[HSE06 hybrid DFT] N-on-O substitutional defect near the amorphous HfO2/amorphous InGa3Zn2O8 heterointerface, a-HfO2 side, 1.1 Å from interface 1, site with 3 Hf nearest neighbors (remark: one site in one model; includes a wider rearrangement of the stack; not converged with the cell's size; this method missed its lab check): (+5/+4) charge transition level above the VBM of amorphous InGa3Zn2O8 = 2.11 eV, (+5/+4) charge transition level below the CBM of amorphous InGa3Zn2O8 = 0.75 eV, (+5/+4) charge transition level above the VBM of amorphous HfO2 = 1.56 eV, (+5/+4) charge transition level below the CBM of amorphous HfO2 = 4.00 eV, (+4/-1) charge transition level above the VBM of amorphous InGa3Zn2O8 = 2.51 eV, (+4/-1) charge transition level below the CBM of amorphous InGa3Zn2O8 = 0.35 eV